Simulation summary

Calculations on an O monovacancy near the interface of Al2O3-capped, As-terminated GaAs(001) (1.8 Å inside the amorphous Al2O3 layer from interface 1, the top As-terminated (001) GaAs face, 3 Al neighbours bonded) with HISS (remark: one site in one model; one charge is only metastable; the glass itself may hold the carrier; the same calculation in HSE06 missed its lab check) yield a thermodynamic charge-state transition energy (0/-1) from the valence band top of GaAs of 1.68 eV, a thermodynamic charge-state transition energy (0/-2) from the valence band top of GaAs of 1.67 eV and a thermodynamic charge-state transition energy (-1/-2) from the valence band top of GaAs of 1.67 eV.